Simulation summary

Lu3HgN [Pm-3m]; r2SCAN; energy of formation -1.1 eV per atom
CaLa2Bi2 [P4/mbm]; PBEsol; energy of formation -0.9 eV per atom
TiO2-II [Pbcn]; r2SCAN; energy of formation -3.3 eV per atom [measured: TiO2 (rutile, P42/mnm): formation enthalpy -944.75 kJ/mol (298 K)]
Ba2Ta2O7 [Cmcm]; r²SCAN+rVV10; energy of formation -3.3 eV per atom
Pd6S [P4/mmm]; r2SCAN; energy of formation -0.1 eV per atom
PbMo2O5(SeO3)2 [P-1]; HSE06; energy of formation -1.4 eV per atom
ZrCu2P2 [P-3m1]; PBEsol; energy of formation -0.7 eV per atom
W7Mo24Cr [Fm-3m]; r2SCAN; energy of formation 0.0 eV per atom